Calculated properties

| Crystal | Case | Theory | Remark | Result |
|---|---|---|---|---|
| amorphous indium gallium zinc oxide with an atomic ratio of In:Ga:Zn = 2:1:2 | O atom (bonded to 1 In and 2 Ga at 1.83 to 2.37 Å), defect-free, quenched sample 3 | HSE06 on r2SCAN geometries | such values missed their lab check; a learned potential made the glass | ¹⁷O quadrupole coupling constant (C_Q) 5.83 MHz |
| amorphous indium gallium zinc oxide with an atomic ratio of In:Ga:Zn = 1:1:4 | O atom (bonded to 1 In, 1 Ga and 2 Zn; 3.48 Å from the defect) at interstitial H (charge -1; as a hydroxyl; nearest metals Zn at 2.5 Å, Zn at 2.5 Å, Zn at 2.5 Å, Zn at 2.6 Å and Zn at 3.1 Å) | LAK on r2SCAN geometries | such values missed their lab check; a learned potential made the glass; metals trap two of the electrons, and in HSE06 such forms are almost never as stable as charge +1 | ¹⁷O quadrupole coupling constant (C_Q) 1.89 MHz |
| a-InGaZnO4 (cooling rate 3 K/ps) | O atom (bonded to 3 In and 1 Ga; 3.33 Å from the defect) at interstitial H (charge +1; as a hydroxyl; nearest metals Ga at 2.5 Å, Ga at 2.5 Å, In at 2.7 Å, In at 2.7 Å and In at 3.0 Å) | HSE06 on r2SCAN geometries | such values missed their lab check; a learned potential made the glass | ¹⁷O quadrupole coupling constant (C_Q) 1.25 MHz |
| amorphous indium gallium zinc oxide with an atomic ratio of In:Ga:Zn = 1:3:6 | O atom (bonded to 1 In and 2 Ga; to 1 In, 2 Ga and 1 Zn without the defect; 2.93 Å from the defect) at an O vacancy holding one H (charge -1; as H on metal; the missing O was bonded to 1 Ga and 3 Zn; nearest metals Zn at 1.4 Å, Zn at 1.4 Å, Zn at 1.6 Å, Zn at 3.4 Å and Zn at 3.4 Å) | HSE06 on r2SCAN geometries | such values missed their lab check; a learned potential made the glass; metals trap two of the electrons, and in HSE06 such forms are almost never as stable as charge +1 | ¹⁷O quadrupole coupling constant (C_Q) 4.01 MHz |
| amorphous indium gallium zinc oxide with an atomic ratio of In:Ga:Zn = 5:1:6 | O atom (bonded to 3 In and 1 Zn; 3.15 Å from the defect) at an O vacancy holding one H (charge +1; as H on metal; the missing O was bonded to 1 In and 3 Zn; nearest metals Zn at 1.8 Å, In at 2.1 Å, Zn at 2.4 Å, Zn at 2.4 Å and In at 3.6 Å) | DFT-r2SCAN | such values missed their lab check; a learned potential made the glass | ¹⁷O quadrupole coupling constant (C_Q) 2.51 MHz; quadrupole asymmetry parameter η 0.33 |
| amorphous ternary oxide containing indium and gallium in a mole ratio of 1 to 2 | O atom (bonded to 2 In and 1 Ga; 2.69 Å from the defect) at an O vacancy holding one H (charge +1; as H on metal; the missing O was bonded to 2 In and 1 Ga; nearest metals Ga at 1.9 Å, In at 2.2 Å, In at 2.4 Å, Ga at 3.0 Å and Ga at 3.4 Å) | LAK on r2SCAN geometries | such values missed their lab check; a learned potential made the glass | ¹⁷O quadrupole coupling constant (C_Q) 5.92 MHz |
| amorphous indium gallium zinc oxide with an atomic ratio of In:Ga:Zn = 2:2:1 | O atom (bonded to 2 In and 2 Zn; 3.44 Å from the defect) at interstitial H (charge +1; as a hydroxyl; nearest metals In at 2.5 Å, In at 2.7 Å, In at 2.7 Å, In at 2.7 Å and Zn at 2.7 Å) | DFT-r2SCAN | such values missed their lab check; a learned potential made the glass; includes a lasting rearrangement of the glass; the sign means little, as η is near 1 | ¹⁷O quadrupole coupling constant (C_Q) -1.93 MHz; quadrupole asymmetry parameter η 0.90 |
| amorphous indium gallium zinc oxide with an atomic ratio of In:Ga:Zn = 3:1:1 | O atom (bonded to 2 In, 1 Ga and 1 Zn; 3.92 Å from the defect) at an O vacancy holding one H (charge -1; as H on metal; the missing O was bonded to 3 In; nearest metals In at 1.8 Å, In at 1.9 Å, In at 2.1 Å, Ga at 3.5 Å and In at 3.7 Å) | LAK on r2SCAN geometries | such values missed their lab check; a learned potential made the glass; it may ionize in a larger cell; metals trap two of the electrons, and in HSE06 such forms are almost never as stable as charge +1; the sign means little, as η is near 1 | ¹⁷O quadrupole coupling constant (C_Q) 1.77 MHz |